compound; case; method; result
[Mn(C2H4NO2)2(H2O)2] (solvent: water); "distorted octahedral, sextet, ligand bound by 2 amine N and 2 carboxyl O; ligand, in any protonation state: glycinate"; ωB97M-V/SMD//B3LYP-D4 with no outer waters; "energy of the highest occupied molecular orbital -8.382 eV; LUMO energy level (E_LUMO, potentially a diffuse state) 0.604 eV; continuum solvation free energy ΔG_solv -260.2 kJ/mol; dipole moment μ 21.93 D"
aqueous [Co(C2H4NO2)2(H2O)2]⁺; "octahedral, singlet, ligand bound by 2 amine N and 2 carboxyl O; ligand, in any protonation state: glycinate"; ωB97M-V/SMD//B3LYP-D4 with no outer waters; "energy of the highest occupied molecular orbital -10.535 eV; LUMO energy level (E_LUMO, potentially a diffuse state) -0.120 eV; continuum solvation free energy ΔG_solv -451.4 kJ/mol; dipole moment μ about the centre of mass 21.34 D"
[Ir(SO4)(H2O)5]⁺ in aqueous solution; "octahedral, singlet, ligand bound by 1 sulfuryl O; ligand, in any protonation state: sulfate"; ωB97M-V/SMD//B3LYP-D4 with no outer waters; "energy of the highest occupied molecular orbital -9.883 eV; LUMO energy level (E_LUMO, potentially a diffuse state) 0.399 eV; continuum solvation free energy ΔG_solv -564.2 kJ/mol; dipole moment μ about the centre of mass 24.57 D"
[RuI2(H2O)4]⁺ in aqueous solution; spin-1/2 octahedral complex; ωB97M-V/SMD//B3LYP-D4 with no outer waters; "energy of the highest occupied molecular orbital -8.864 eV; LUMO energy level (E_LUMO, potentially a diffuse state) -1.513 eV; continuum solvation free energy ΔG_solv -351.8 kJ/mol; dipole moment μ about the centre of mass 2.85 D"
aqueous [Sc(HSO4)(H2O)6]²⁺; "capped octahedral, singlet, ligand bound by 1 sulfuryl O, protonated at sulfuryl O; ligand, in any protonation state: sulfate"; ωB97M-V/SMD//B3LYP-D4 with no outer waters; "energy of the highest occupied molecular orbital -11.236 eV; LUMO energy level (E_LUMO, potentially a diffuse state) 0.276 eV; continuum solvation free energy ΔG_solv -1138.5 kJ/mol; dipole moment μ about the centre of mass 30.38 D"
monoanion [Ti(H3SiO4)2(OH)3(H2O)]⁻ in water solution; "octahedral, singlet, ligand bound by 2 O, protonated at O ×6; ligand, in any protonation state: silicate"; ωB97M-V/SMD//B3LYP-D4 with no outer waters; "energy of the highest occupied molecular orbital -10.498 eV; LUMO energy level (E_LUMO, potentially a diffuse state) 0.516 eV; continuum solvation free energy ΔG_solv -321.6 kJ/mol; dipole moment μ about the centre of mass 10.63 D"
[Ca(C2H4O7P2)(H2O)5]2- in aqueous media; "pentagonal bipyramidal, singlet, ligand bound by 2 phosphoryl O, protonated at alcohol O; ligand, in any protonation state: 1-hydroxyethane-1,1-diphosphonate"; ωB97M-V/SMD//B3LYP-D4 with no outer waters; "energy of the highest occupied molecular orbital -8.691 eV; LUMO energy level (E_LUMO, potentially a diffuse state) 0.620 eV; continuum solvation free energy ΔG_solv -1023.3 kJ/mol; dipole moment μ about the centre of mass 28.70 D"
[La(C2H4NO2)2(H2O)5]⁺ in aqueous solution; "capped square antiprismatic, singlet, ligand bound by 2 amine N and 2 carboxyl O; ligand, in any protonation state: glycinate"; ωB97M-V/SMD//B3LYP-D4 with no outer waters; "energy of the highest occupied molecular orbital -9.898 eV; LUMO energy level (E_LUMO, potentially a diffuse state) 0.328 eV; continuum solvation free energy ΔG_solv -596.5 kJ/mol; dipole moment μ about the centre of mass 31.25 D"